First-principles data

Formula; Space group; Method; Density of states within about 0.4 eV of the Fermi energy [states/eV per atom]; Spin polarisation near the Fermi level [%]; Maximum local spin moment [Bohr magnetons]; experimental value
cubic perovskite strontium ferrate(IV); Pm-3m; LDA; 0.282; -36.40; 2.721; ordered moment = 2.7 μB (cubic perovskite, for Fe, spiral order, near-stoichiometric oxygen)